Simulation summary

| Compound | Space group | Case | Method | Remark | Result |
|---|---|---|---|---|---|
| rock-salt scandium nitride | Fm-3m | niobium-for-scandium substitution (Nb_Sc), 1 of 16 replaced | DFT-PBEsol | - | substitutional energy 0.66 eV |
| IrRhGe4 | I41/amd | (110) surface, 4.2 Å film | r2SCAN+SOC | - | γ_surf 1.02 J/m2 |
| Ni4Pt3 (010) surface | Immm | d_slab = 3.6 Å | DFT (r2SCAN) | - | work function Φ 5.09 eV |
| Al8Cu3Ru | Pm-3m | neutral aluminum-on-copper antisite defect (Al_Cu), 24-atom host supercell | HISS | - | electronic DOS in a window of about ±0.4 eV centered on the Fermi energy 0.310 states/eV per atom |
| LuWO4Cl | P-1 | F substituting for Cl, 1 in 4 | hybrid DFT (HSE06) | - | calculated largest E_g near the Fermi energy 4.803 eV; calculated energy separation between the highest filled and lowest empty states 4.803 eV |
| SnGa6Ag | P4/mmm | neutral gallium-on-silver antisite defect (Ga_Ag), 32-atom host supercell | DFT (r2SCAN) | doubtful | electronic DOS in a window of about ±0.4 eV centered on the Fermi energy 0.348 states/eV per atom |
| Fe2USi2 | I4/mmm | - | PBEsol+SOC | - | electronic DOS in a window of about ±0.2 eV centered on the Fermi energy 1.073 states/eV per atom; maximum site-projected spin moment 0.131 μB; largest absolute orbital contribution to an atom's magnetic moment 0.155 μB |
| Zr2Mg3 | R-3m | - | r2SCAN+SOC | - | electronic DOS in a window of about ±0.4 eV centered on the Fermi energy 0.712 states/eV per atom |
| Ca5NbN4F2 | Amm2 | neutral Ca vacancy (4-fold site), 36-atom cell | DFT (r2SCAN) | - | average outward breathing displacement of the defect's nearest neighbours 0.277 Å; largest displacement magnitude among host-lattice atoms 0.527 Å |
| NiPt5Co4 | P4/mmm | - | DFT (LDA) | - | electronic DOS in a window of about ±0.4 eV centered on the Fermi energy 1.340 states/eV per atom; spin polarization near E_F -43.19 %; maximum site-projected spin moment 1.814 μB |
| TiZrBa2O6 | Fm-3m | vanadium-for-titanium substitution, 1 of 4 replaced | BEEF-vdW | - | total spin magnetic moment of the cell 0.998 μB; maximum site-projected spin moment 0.905 μB |
| niobium gallium carbide (Nb2GaC) | R-3m | lead-for-gallium substitution (Pb_Ga), 1 of 7 replaced | hybrid DFT (HSE06) | - | electronic DOS in a window of about ±0.4 eV centered on the Fermi energy 0.392 states/eV per atom |